First-principles data

## ordered Mg0.5Hg0.5Te [Pmn2_1, No. 31]
DFT-HSE06 results
theoretical largest E_g near the Fermi energy: 1.380 eV
theoretical E_LUMO − E_HOMO: 1.380 eV

## Al7InP2As6 [R3m, No. 160], neutral aluminum vacancy (site 7 of 7), 48-atom supercell
DFT-HSE06 results
theoretical largest E_g near the Fermi energy: 1.040 eV
theoretical E_LUMO − E_HOMO: 0.000 eV